Simulation summary

When Fe5Ir (Cmmm) (at 2.5 GPa) is calculated with DFT (r2SCAN), the volume is 12 Å³ per atom. When Sc6YGaN8 (C2) is calculated with DFT-PBEsol, the calculated band gap is 0.2 eV.